Calculated properties

When AuGe (Fddd, no. 70) is calculated with DFT-r2SCAN, the electric field gradient V_zz at Ge is 3.87 ×10²¹ V/m², the EFG asymmetry parameter η at the Ge site is 0.36, the Ge quadrupolar coupling constant C_Q (absolute value) is 18.4 MHz and the Ge NQR frequency ν_NQR (highest line) is 3.03 MHz.
We ran DFT-r2SCAN on YZrGa4 (I-4m2, no. 119) and found that its electric field gradient V_zz at Y is 1.48 ×10²¹ V/m², its EFG asymmetry parameter η at the Y site is 0.00, its electric field gradient V_zz at Zr is -0.11 ×10²¹ V/m², its EFG asymmetry parameter η at the Zr site is 0.00, its Zr quadrupolar coupling constant C_Q (absolute value) is 0.468 MHz and its Zr NQR frequency ν_NQR (highest line) is 0.140 MHz.